Calculated properties

r2SCAN+rVV10 predicts that GaGeSe [R-3m] has a m_h (∥ ab) of 1.1 m_e and a hole eff. mass (c direction) of 0.10 m_e.
r2SCAN gives Na2Sb(SO4)F3 [Cmce, #64] a V_zz(Sb) of -31.9 ×10²¹ V/m², an EFG asymmetry (Sb) of 0.29, a magnitude of e²qQ/h at the Sb site of 419 MHz, a highest ν_NQR(Sb) of 124 MHz, a V_zz(S) of 1.09 ×10²¹ V/m² and an EFG asymmetry (S) of 0.84.
r2SCAN predicts that YbClF [P4/nmm, #129] has a modulus of elasticity in shear of 32.2 GPa, a Young's modulus E of 82.6 GPa, a ν of 0.28, a mass density of 7.34 g/cm^3, a K of 62.5 GPa and a universal elastic anisotropy index of 0.36.
r2SCAN+rVV10 gives C23H27N3O3S [P1, #1] a ⟨V_Bader⟩(C) of 10.3 Å³, a ⟨V_Bader⟩(H) of 6.0 Å³, a ⟨V_Bader⟩(O) of 18.3 Å³, a ⟨V_Bader⟩(N) of 12.9 Å³ and a ⟨V_Bader⟩(S) of 5.0 Å³.
r2SCAN gives Ti6NbAl5 [Cmmm, #65] an electronic DOS at the Fermi energy of 0.78 per eV per atom.
r2SCAN predicts that LaMg11Pt [C2/m, #12] has a CIELAB lightness L* of 88, an a* (CIELAB colour) of 0.00, a b* value of 4 and a C* (CIELAB color) of 4.
r2SCAN gives CuAl [Pmma, #51] a ⟨V_Bader⟩(Cu) of 16.8 Å³ and a ⟨V_Bader⟩(Al) of 9.2 Å³.
r2SCAN+rVV10 gives Ba2PmPaAs4 [P2/m, #10] a nearest-neighbour bond length d(Pa–As) of 2.85 Å, a nearest-neighbour bond length d(Pm–As) of 3.00 Å and a nearest-neighbour bond length d(Ba–As) of 3.26 Å.